| Crystal | Case | Method | Remark | ΔE_seg for the lowest-energy segregation site, bulk CuAl2 substitutional reference (negative = attractive) [eV] |
|---|---|---|---|---|
| S substituting for Cu at the metastable form of the Σ5 (310)[001] symmetric tilt grain boundary in θ-CuAl2 | one solute atom per 0.91 nm² | r2SCAN | not checked against measurements; the solute relaxes over 1 Å off that site | -1.47 |